Formula, Symmetry, System, lab value, Theory, Remark, Energy of formation [eV per atom]
AgGaSO, I212121, -, -, HSE06 hybrid DFT, -, -0.9
HfZrSSe3, Cm, -, -, rVV10, -, -1.4
SrAgBi, Pnma, -, -, DFT (PBEsol), -, -0.6
MgZnTe2, Pna21, -, -, OFR2, doubtful: it includes the strain energy of another functional's geometry, -0.7
Ca2VIr3, P63/mmc, -, -, r2SCAN+SOC, doubtful: it includes the strain energy of another functional's geometry, -0.5
In8N4P2SbAs, P1, -, -, r2SCAN meta-GGA, -, 0.0
Zr3O2, R-3c, -, -, r2SCAN+D3(BJ), -, -2.3
BaMgAuAg, R3m, -, -, r2SCAN-L, doubtful: it includes the strain energy of another functional's geometry, -0.5
La6InPbGe, P-6, -, -, DFT (PBEsol), -, -0.5
Hf2PtSe4TeS, Cm, -, -, r2SCAN+rVV10, -, -1.1
La6NbO12, R-3, -, -, DFT (PBEsol), -, -3.3
BaPtSi3, I4mm, -, -, DFT-LDA, doubtful: it includes the strain energy of another functional's geometry, -0.7
FeCu4S4, I-42m, -, -, r2SCAN meta-GGA, -, -0.4
In3GaAsSb3, R3m, -, -, vdW-DF3-opt2, doubtful: it includes the strain energy of another functional's geometry, -0.1
Pt3Sn2, Pnma, -, -, DFT-LDA, doubtful: it includes the strain energy of another functional's geometry, -0.4
CsRbPb2Bi2, Imm2, -, -, HSE06 hybrid DFT, -, -0.3
Ga2Se2S3, Cm, -, -, DFT (PBEsol), -, -0.4
Sn3Pt2S10, C2/m, "atomically thin sheet, 1L nanosheet", -, r2SCAN+rVV10, -, -0.5
ZrTi2Si2, P4/mbm, -, -, r2SCAN meta-GGA, -, -0.8
AlB2-type ZrB2, P6/mmm, -, formation enthalpy -76.7 kcal/mol (reference value adopted for thermochemical estimates), MS-B86bl, doubtful: it includes the strain energy of another functional's geometry, -1.0
LiN3, R-3m, -, "LiN3 (C2/m): formation enthalpy 10.8 kJ/mol, or 0.028 eV/atom (298 K)", MACE-MPA-0 (machine-learned potential), -, -0.2
InGaSSe2, R3m, "sheet, 1 layer", -, r2SCAN+D3(BJ), -, -0.7
InGaTe3, P21/c, -, -, MS2, doubtful: it includes the strain energy of another functional's geometry, -0.3
TaNb2W8, C2/m, -, -, HSE06 hybrid DFT, doubtful: it includes the strain energy of another functional's geometry, -0.1
beta-Mn-type Mo3Al2C, -, -, -, r2SCAN meta-GGA, doubtful: it includes the strain energy of another functional's geometry, -0.2
V2SeS, Pmc21, -, -, MS-B86bl, doubtful: it includes the strain energy of another functional's geometry, -0.7
LaAuSTe, R-3m, -, -, rVV10, -, -1.3
MgYAg, P-62m, -, -, WC, doubtful: it includes the strain energy of another functional's geometry, -0.3
AlOCl, Pca21, -, AlOCl (orthorhombic): formation enthalpy -793.3 kJ/mol (298 K), rVV10, -, -2.6
Rb4In4PoTe3, Cm, -, -, HSE06 hybrid DFT, doubtful: it includes the strain energy of another functional's geometry, -0.7
MnAu6Cd2, C2/m, -, -, PET-OMat-S (machine-learned potential), not the ground state, -0.1
W2N3, P63/mmc, -, -, r2SCAN+D3(BJ), -, -0.2